Calculated properties

Formula & Space group & Case & Functional & Remark & Result \\
\hline
TaCu$_{5}$ & No. 123 & - & PBEsol & without LO-TO splitting & maximum zone-center phonon frequency (no LO-TO splitting) 254 cm^-1 \\
Sn$_{2}$GeSTe$_{2}$ & No. 156 & under an applied pressure of 2 GPa & PET-MAD-S 1.6 (machine-learned potential) & - & volume per atom 27.2 A^3/atom \\
C$_{2}$BrNO & No. 2 & - & rVV10 & - & electron effective mass m* 3.05 mₑ \\
Nb$_{8}$Cu & No. 139 & - & HSE06 & - & DOS near E$_{F}$ (about ±0.2 eV) 0.865 states/eV per atom \\